DFT results

formula  symmetry  system  theory  remark  result
Ta4V2MnFe  P4/mmm  -  SevenNet-0 (machine-learned potential)  -  single-crystal elastic constant C44 37.52 GPa; Poisson's ratio νH in the Hill approximation 0.400; speed of sound (longitudinal, polycrystalline) 4.690 km/s; polycrystalline transverse sound velocity 1.914 km/s; θD^el 262.3 K
In2AlPAs2  No. 6  +2% [001] uniaxial strain, lateral dimensions fixed  PBEsol  doubtful: the gap is so narrow that the bands may be inverted  me* 0.03 m₀